amorphous InGaZnO4 (cooled at 270 K/ps), O atom (bonded to 3 Ga and 1 Zn; 3.14 Å from the defect) at an O vacancy holding one H (charge +1; as H on metal; the missing O was bonded to 1 In and 3 Zn; nearest metals Zn at 1.9 Å, Zn at 1.9 Å, Zn at 2.3 Å, In at 2.4 Å and Ga at 3.6 Å) / DFT-r2SCAN (remark: not checked against measurements; a learned potential made the glass; without the cell's charged background, about 0.2 eV higher per unit of positive charge; with the core hole its sign may differ) / ΔE_B(O 1s, initial state) with respect to the pristine-film O average: 1.05 eV / initial-state chemical shift of the O 1s XPS binding energy from the same atom's defect-free value: 0.16 eV